Computed values

* antiperovskite Ca$_{3}$SnO, +1.5% [111] uniaxial strain: r2SCAN-L ΔE vs. the undeformed cell 1.715 meV atom⁻¹, uniaxial stress (tension positive) 1.870 GPa
* Bi2AlS4I (space group C2/m), +2% biaxial strain in the (001) plane: LDA ΔE vs. the undeformed cell 4.940 meV atom⁻¹, mean biaxial stress (tension positive) 1.694 GPa
* tetragonal LaGa$_{6}$Al (space group P4/mmm), +3% [110] uniaxial strain: PBEsol (remark: doubtful) ΔE vs. the undeformed cell -0.395 meV atom⁻¹
* rhombohedral Ca$_{6}$MoWO$_{12}$ (space group R$\bar{3}$), +3% [11$\bar{2}$0] uniaxial strain: PET-OMAD-S (machine-learned potential) ΔE vs. the undeformed cell 5.307 meV atom⁻¹, uniaxial stress (tension positive) 4.216 GPa
* orthorhombic In$_{2}$TeS (space group Ima2), +2.4% biaxial strain parallel to (001), zero out-of-plane strain: PBEsol ΔE vs. the undeformed cell 5.879 meV atom⁻¹, mean biaxial stress (tension positive) 1.375 GPa
* trigonal Fe$_{7}$Ni$_{2}$ (space group P$\bar{3}$m1), +3.6% biaxial strain parallel to (0001), zero out-of-plane strain: PET-OMat-S (machine-learned potential) ΔE vs. the undeformed cell 34.30 meV atom⁻¹, mean biaxial stress (tension positive) 12.44 GPa
* Cd4Se3Te (space group Cm), -1.2% biaxial strain in the (100) plane: PBEsol ΔE vs. the undeformed cell 2.422 meV atom⁻¹, mean biaxial stress (tension positive) -0.969 GPa
* monoclinic Ba$_{6}$Se$_{4}$S (space group C2/m), under biaxial strain of +2% in the (100) plane: r2SCAN ΔE vs. the undeformed cell 5.043 meV atom⁻¹, mean biaxial stress (tension positive) 1.072 GPa
* Ti2VPtN (space group P4/mmm), -1% biaxial strain in the (110) plane: PET-OMAD-S (machine-learned potential) ΔE vs. the undeformed cell 3.199 meV atom⁻¹, mean biaxial stress (tension positive) -4.094 GPa
* tetragonal La$_{8}$As$_{4}$Sb$_{3}$P (space group I4/mmm), +1.5% [001] uniaxial strain: r2SCAN ΔE vs. the undeformed cell 2.915 meV atom⁻¹, uniaxial stress (tension positive) 1.915 GPa
* cubic MgZnSc$_{4}$Se$_{8}$ (space group F$\bar{4}$3m), under biaxial strain of +0.5% in the (001) plane: MACE-MPA-0 (machine-learned potential) ΔE vs. the undeformed cell 0.252 meV atom⁻¹, mean biaxial stress (tension positive) 0.323 GPa
* tetragonal Tl$_{2}$AsBi (space group I$\bar{4}$2d), +2.4% biaxial strain parallel to (110), zero out-of-plane strain: r2SCAN (remark: doubtful) ΔE vs. the undeformed cell 10.20 meV atom⁻¹
* tetragonal Nb$_{2}$CoCu (space group I4/mmm), -3% [110] uniaxial strain: MACE-MPA-0 (machine-learned potential) ΔE vs. the undeformed cell 7.686 meV atom⁻¹, uniaxial stress (tension positive) -6.022 GPa
* rhombohedral HgZn$_{3}$STe$_{3}$ (space group R3m), under biaxial strain of -0.75% in the (0001) plane: MS-B86bl ΔE vs. the undeformed cell 1.034 meV atom⁻¹, mean biaxial stress (tension positive) -0.671 GPa
* Tl4MnSnF12 (space group R-3m), +0.5% biaxial strain in the (0001) plane: MACE-MPA-0 (machine-learned potential) ΔE vs. the undeformed cell 0.088 meV atom⁻¹, mean biaxial stress (tension positive) 0.139 GPa
* Sc6As4TeS (space group C2/m), +2% uniaxial strain along [001], other dimensions held: PET-MAD-S 1.6 (machine-learned potential) ΔE vs. the undeformed cell 3.891 meV atom⁻¹, uniaxial stress (tension positive) 2.924 GPa